Compound & Symmetry & System & Functional & Result \\
\hline
W$_4$S$_3$O$_5$ & - & neutral vacant O site (Va$_\text{O}$) (site 3 of 4) in a sheet, vs. pure elements, 36 atoms/cell & DFT-PBEsol & formation enthalpy 4.47 eV \\
NbTaAsP & Imm2 & (010) slab, 8.5 Å thick & DFT-PBEsol & D(E) averaged from about 0.2 eV below to about 0.2 eV above E$_F$ 0.739 states/eV per atom \\